Computed values

The fluorine recoil atom in aluminum fluoride (α-AlF3, 2-fold coordinated by Al, 176-atom supercell at 0 K, recoil along [0.7 0.3 -1 0.95], 28° from the nearest bond direction, impact parameter 0.8 Å to the F atom 5.0 Å ahead, single trajectory at 42.8 eV recoil energy) was studied in r2SCAN molecular dynamics, where its primary knock-on atom (PKA) kinetic energy Ek at a simulation time of 30.38 fs equals 4.90 eV, its primary knock-on atom (PKA) kinetic energy Ek at a simulation time of 45.27 fs equals 1.86 eV, its primary knock-on atom (PKA) kinetic energy Ek at a simulation time of 67.17 fs equals 0.09 eV, its primary knock-on atom (PKA) kinetic energy Ek at a simulation time of 103.35 fs equals 0.56 eV, its primary knock-on atom (PKA) kinetic energy Ek at a simulation time of 150.91 fs equals 0.08 eV and its primary knock-on atom (PKA) kinetic energy Ek at a simulation time of 227.29 fs equals 0.26 eV.
Within r2SCAN molecular dynamics, the oxygen recoil atom in IGZO (layered Ga/Zn-ordered phase, b < a < c, coordinated to 1 Ga + 3 In, 182 atoms, T = 0 K, direction [-1 0.49 -0.37] at 60° to the closest bond, passing 0.8 Å from the Zn atom 3.7 Å along the path, one run at 20.6 eV recoil) (remark: may be off, as a trajectory didn't conserve energy well) is found to have a primary knock-on atom (PKA) kinetic energy Ek at a simulation time of 314.73 fs of 0.03 eV, a primary knock-on atom (PKA) kinetic energy Ek at a simulation time of 468.48 fs of 0.08 eV and a primary knock-on atom (PKA) kinetic energy Ek at a simulation time of 700.97 fs of 0.04 eV.
Within r2SCAN molecular dynamics, the carbon recoil atom in silicon carbide (F-43m, no. 216) (PKA coordinated by 4 Si, 184-atom supercell, 0 K, recoil direction [-0.2 -1 -0.57], 29° from the direction to a bonded neighbor, impact parameter 0.9 Å with the Si atom 1.6 Å ahead, single trajectory, PKA energy 35.7 eV) is found to have a primary knock-on atom (PKA) kinetic energy Ek at a simulation time of 270.68 fs of 0.11 eV.
Within r2SCAN molecular dynamics, the boron recoil atom in boron nitride (hexagonal BN structure, bonded to 3 N, 192-atom cell at 0 K, at r2SCAN+rVV10's lattice, kicked about 3° off [11-20], 33° from pointing at a bonded neighbour, on a line that passes 0.1 Å from the B atom 2.5 Å ahead, one trajectory after a recoil of 81 eV) is found to have a primary knock-on atom (PKA) kinetic energy Ek at a simulation time of 257.54 fs of 0.58 eV.
The aluminum recoil atom in aluminum arsenide (F-43m, no. 216) (single 11.9 eV recoil event in a 144-atom cell at 0 K, 4-fold As coordination, launched ~3° from [110] and 38° from the vector to a bonded neighbour, initial line of flight passing 0.2 Å from the Al atom 4.0 Å ahead) was studied in r2SCAN molecular dynamics, where its primary knock-on atom (PKA) kinetic energy Ek at a simulation time of 3.67 fs equals 11.33 eV, its primary knock-on atom (PKA) kinetic energy Ek at a simulation time of 4.92 fs equals 10.88 eV, its primary knock-on atom (PKA) kinetic energy Ek at a simulation time of 7.51 fs equals 9.60 eV, its primary knock-on atom (PKA) kinetic energy Ek at a simulation time of 11.77 fs equals 7.28 eV, its primary knock-on atom (PKA) kinetic energy Ek at a simulation time of 16.6 fs equals 6.42 eV and its primary knock-on atom (PKA) kinetic energy Ek at a simulation time of 24.85 fs equals 6.36 eV.
Within r2SCAN molecular dynamics, the antimony recoil atom in antimony telluride (tetradymite, 6 Te neighbours, 140 atoms, 0 K, r2SCAN+rVV10 lattice, kick direction [-1 0.39 0.61 0.14], 19° off the nearest bond, impact parameter 1.0 Å at the Te atom 2.8 Å downstream, one simulation after a 20.6 eV kick) is found to have a primary knock-on atom (PKA) kinetic energy Ek at a simulation time of 6.94 fs of 20.15 eV, a primary knock-on atom (PKA) kinetic energy Ek at a simulation time of 10.94 fs of 19.20 eV, a primary knock-on atom (PKA) kinetic energy Ek at a simulation time of 15.07 fs of 17.25 eV, a primary knock-on atom (PKA) kinetic energy Ek at a simulation time of 24.51 fs of 9.08 eV, a primary knock-on atom (PKA) kinetic energy Ek at a simulation time of 34.26 fs of 4.67 eV and a primary knock-on atom (PKA) kinetic energy Ek at a simulation time of 52.62 fs of 4.13 eV.